Computed values

Calculations on Al_i diffusion along the CsCl-type RuAl Σ5 (210)[001] symmetric tilt boundary with GGA-PBEsol (remark: not checked against measurements; the defect's lowest form includes an antisite, and might come apart) yield a defect segregation energy with respect to bulk RuAl (negative = bound) of -3.79 eV.